First-principles data

1. magnesium zinc tungsten oxide (MgZn$_2$WO$_6$) [R3, no. 146]: G0W0+BSE binding energy of the lowest zero-momentum exciton 0.788 eV, energy of the first bright exciton 4.343 eV, n$_{BSE}$(589 nm) 2.228
2. cesium yttrium cadmium chloride (CsYCdCl$_6$) [P312, no. 149], at the lattice parameters of CsYCdBr$_6$: HSE06 calculated VBM–CBM gap 5.2 eV